PBEsol run on L12 Pt3Ti (Pm-3m), Ni_Pt, 1/24 substitution (remark: doubtful) finished: density of states within about 0.4 eV of the Fermi level = 0.547 states/eV per atom
LDA run on CoNiAl2 (P2/m), Cu substituting for Ni, 25% Cu finished: density of states within about 0.4 eV of the Fermi level = 0.769 states/eV per atom, spin polarisation near the Fermi level = -13.69 %, net spin moment of the cell = 1.119 μB, largest spin moment on one atom = 0.260 μB
r2SCAN run on HgPt2Se3 (P-3m1), Li_Pt (4-fold site), 1/12 substitution finished: density of states within about 0.4 eV of the Fermi level = 0.241 states/eV per atom
optB88-vdW run on Mo2WTaSe8 (P3m1) finished: density of states within about 0.4 eV of the Fermi level = 0.196 states/eV per atom
optB86b-vdW run on PtTiS4 (P-3m1) finished: density of states within about 0.4 eV of the Fermi level = 0.232 states/eV per atom
LAK run on ZrHf5C6 (C2/m), neutral V_C (next to 4 Hf and 2 Zr), 24-atom simulation cell finished: density of states within about 0.4 eV of the Fermi level = 0.175 states/eV per atom
PBEsol run on ZnSiP2 (P3m1), Cu_Zn, 11.1% Cu doping (remark: doubtful: the k-mesh, or the interpolation on it, may be too coarse) finished: density of states within about 0.4 eV of the Fermi level = 0.215 states/eV per atom
vdW-DF-cx run on PtSSe (P3m1) finished: density of states within about 0.4 eV of the Fermi level = 0.198 states/eV per atom
PBE run on Pd (Fm-3m) (remark: doubtful) finished: density of states within about 0.4 eV of the Fermi level = 1.574 states/eV per atom
rev-vdW-DF2 run on ZrHfSe2Te2 (Pm), neutral V_Zr, 24-atom simulation cell finished: density of states within about 0.4 eV of the Fermi level = 0.371 states/eV per atom
LDA (VWN) run on Al4Sr (I4/mmm), Zr_Sr, 1/5 substitution finished: density of states within about 0.4 eV of the Fermi level = 0.443 states/eV per atom
LDA run on Zr2N (P42/mnm), O_N, 25% O doping finished: density of states within about 0.4 eV of the Fermi level = 0.505 states/eV per atom
LDA run on IrAl (R-3m) finished: density of states within about 0.4 eV of the Fermi level = 0.513 states/eV per atom
PBEsol run on TaTi3Si4 (Pmmm), neutral Ti vacancy (site 3 of 3), 32-atom cell finished: density of states within about 0.4 eV of the Fermi level = 0.591 states/eV per atom
r2SCAN run on MoHfN2 (P-6m2), neutral V_Mo, 32-atom simulation cell finished: density of states within about 0.4 eV of the Fermi level = 0.449 states/eV per atom
PBE+D3(BJ) run on NbW3S8 (P-6m2), neutral S vacancy (site 2 of 4), 36-atom cell (remark: doubtful: the average over energy may be far from the value at the Fermi level itself, and can even change the other way) finished: density of states within about 0.4 eV of the Fermi level = 0.207 states/eV per atom
revPBE run on SnMoSeS3 (Pm) finished: density of states within about 0.4 eV of the Fermi level = 0.290 states/eV per atom
optB88-vdW run on WTaS4 (P-6m2) finished: density of states within about 0.4 eV of the Fermi level = 0.335 states/eV per atom
PBEsol run on NbPSe (C2/m) finished: density of states within about 0.4 eV of the Fermi level = 0.492 states/eV per atom
AM05 run on Al5Cu2NiCo2 (P4mm), Si_Al (site 1 of 5), 20% Si doping finished: density of states within about 0.4 eV of the Fermi level = 0.423 states/eV per atom, spin polarisation near the Fermi level = 1.52 %
PBEsol run on CeLaB4C4 (P4/m) (remark: doubtful) finished: density of states within about 0.4 eV of the Fermi level = 0.464 states/eV per atom
r2SCAN+D3(BJ) run on GaInPSb (P3m1), Pb_In, 1/9 substitution finished: density of states within about 0.4 eV of the Fermi level = 0.175 states/eV per atom
PBEsol run on SnSi2Ge3 (P3m1), neutral Si_Ge (next to 3 Si and 1 Sn), 24-atom simulation cell finished: density of states within about 0.4 eV of the Fermi level = 0.099 states/eV per atom
r2SCAN run on LiMg7 (P-6m2), Zr substituting for Li, 16.7% Zr (remark: doubtful: differences from other cells or methods may come from unequal k-meshes, smearings or other settings) finished: density of states within about 0.4 eV of the Fermi level = 0.421 states/eV per atom
PW91 run on VTiO4 (P-421m) finished: density of states within about 0.4 eV of the Fermi level = 0.373 states/eV per atom, spin polarisation near the Fermi level = 92.31 %, largest spin moment on one atom = 0.944 μB
PBEsol run on Al3Mg2La (P6/mmm), Au_Mg, 1/12 substitution finished: density of states within about 0.4 eV of the Fermi level = 0.478 states/eV per atom
RPBE run on cuprostibite (Cu2Sb), Zn_Cu (9-fold site), 1/16 substitution finished: density of states within about 0.4 eV of the Fermi level = 0.277 states/eV per atom
PBE run on TaC (I4/mmm), (001) biaxial strain, ε∥ = -1.6% finished: density of states within about 0.4 eV of the Fermi level = 0.308 states/eV per atom
optB88-vdW run on Nb2TaCN2 (P-6m2), neutral V_C, +1.5% biaxial strain in the (0001) plane of the ordered structure, 24-atom supercell finished: density of states within about 0.4 eV of the Fermi level = 0.345 states/eV per atom
rSCAN run on TiZr2HfN4 (Pmm2), Bi_Zr (site 2 of 2), 12.5% Bi doping finished: density of states within about 0.4 eV of the Fermi level = 0.339 states/eV per atom
PBEsol run on CuSe2 (Pa-3), Co substituting for Cu, 1 in 8 finished: density of states within about 0.4 eV of the Fermi level = 0.532 states/eV per atom
LDA run on ordered Ta0.5Nb0.5Al3 (C2/m) finished: density of states within about 0.4 eV of the Fermi level = 0.166 states/eV per atom